{"compound": "Hf2SnS6", "space_group": "P-3m1", "method": "M08-HX", "computed band gap [eV]": 4.31}
{"compound": "Au3RbTe2", "space_group": "P-3m1", "method": "optPBE-vdW", "remark": "doubtful: it relaxed to a cell whose proportions differ from the given one's by over 8%", "Debye temperature from elastic constants [K]": 81.18}
{"compound": "Ge3SeTe2", "space_group": "P3m1", "method": "DFT (LDA)", "minimum optical phonon frequency ω_min at the Γ point (imaginary modes negative) [cm-1]": 65.08}
{"compound": "Pb3SeTe2", "space_group": "Immm", "system": "+2% biaxial strain parallel to (001), zero out-of-plane strain", "method": "DFT (r2SCAN)", "computed band gap [eV]": 0.87}
{"compound": "MoPbF6", "space_group": "R-3", "method": "SevenNet-0 (machine-learned potential)", "cell volume per atom [Å^3/atom]": 19.3}
{"compound": "Ag2PbSiSTe3", "space_group": "Cm", "method": "hybrid DFT (HSE06)", "cell volume per atom [Å^3/atom]": 30.0}
{"compound": "ZnCoRhTa", "space_group": "I-4m2", "system": "P = 20 GPa", "method": "r2SCAN-L", "electronic DOS in a window of about ±0.2 eV centered on the Fermi energy [states/eV per atom]": 0.348, "Fermi velocity averaged over the Fermi surface [10⁵ m/s]": 5.456}
{"compound": "SnCd4Se5", "space_group": "I4/mmm", "system": "+1% [110] uniaxial strain", "method": "DFT (PBEsol)", "remark": "without LO-TO splitting", "highest optical phonon frequency at Γ [cm-1]": 165}
{"compound": "HgMg2BN3", "space_group": "P6_3/mmc", "method": "PET-OMat-S (machine-learned potential)", "remark": "doubtful: the cell is unstable against strain in DFT", "isotropic shear modulus μ (Hill approximation) [GPa]": 23.38, "Young's modulus (Voigt–Reuss–Hill average) [GPa]": 64.70, "C11 [GPa]": 124.9, "C12 [GPa]": 106.3, "C13 [GPa]": 38.82, "C33 [GPa]": 217.9}
{"compound": "InAl2N3", "space_group": "P3m1", "system": "+3% uniaxial strain along [0001]", "method": "DD-RSH-CAM", "computed band gap [eV]": 2.28}
{"compound": "GaSbO4", "space_group": "P2/c", "method": "DFT (PBEsol)", "mean electronic dielectric constant ε_∞": 4.777, "directionally averaged long-wavelength refractive index": 2.186}
{"compound": "GaRb2CsF6", "space_group": "P-1", "method": "DFT (r2SCAN)", "ε(0)": 6.3}
{"compound": "CaSrRa2Br8", "space_group": "C2/m", "system": "+3% [010] uniaxial strain", "method": "HISS", "cell volume per atom [Å^3/atom]": 36.4}
{"compound": "SiBr3", "space_group": "R-3", "system": "P = 1 GPa", "method": "GW (G0W0 from HSE06)", "computed lowest direct bandgap [eV]": 7.056}
{"compound": "Zn2BeSeTe2", "space_group": "Imm2", "method": "hybrid DFT (HSE06)", "computed band gap [eV]": 2.46}
{"compound": "AlInCuLiTe4", "space_group": "I-4", "method": "DFT (r2SCAN)", "formation energy per atom [eV per atom]": -0.60}
{"compound": "Al2Ga2PAs3", "space_group": "Pmm2", "method": "DFT (LDA)", "cell volume per atom [Å^3/atom]": 21.8}
{"compound": "Al3Ga4PAs6", "space_group": "R3m", "system": "-3% [0001] uniaxial strain", "method": "hybrid DFT (HSE06)", "unit-cell edge length a [Å]": 4.021, "length of lattice vector c [Å]": 66.48, "theoretical density [g/cc]": 4.497, "average nearest-neighbour interatomic distance [Å]": 2.411, "shortest bond length from Ga to its first coordination sphere [Å]": 2.344, "maximum first-shell Ga–neighbour separation r_max [Å]": 2.450}
{"compound": "In4BAs5", "space_group": "R3m", "method": "DFT (PBEsol)", "formation energy per atom [eV per atom]": 0.05}
{"compound": "SnCu2Ni", "space_group": "Amm2", "method": "hybrid DFT (HSE06)", "computed band gap [eV]": 0.00}
{"compound": "Sr2CN2F2", "space_group": "P-3m1", "method": "DFT (r2SCAN)", "remark": "without LO-TO splitting", "highest optical phonon frequency at Γ [cm-1]": 2147}
{"compound": "KAs4O6I", "space_group": "P6/mmm", "method": "r2SCAN0", "computed lowest direct bandgap [eV]": 5.182}
{"compound": "BaCa2Br6", "space_group": "P-31m", "method": "PET-OMat-S (machine-learned potential)", "C44 [GPa]": 9.82, "ν_VRH": 0.338, "polycrystalline P-wave velocity [km/s]": 2.917, "aggregate shear-wave velocity V_S [km/s]": 1.442, "Debye temperature from elastic constants [K]": 143.2}
{"compound": "Zr2S", "space_group": "P-3m1", "method": "optB88-vdW", "electronic DOS in a window of about ±0.2 eV centered on the Fermi energy [states/eV per atom]": 0.412, "Fermi velocity averaged over the Fermi surface [10⁵ m/s]": 3.507}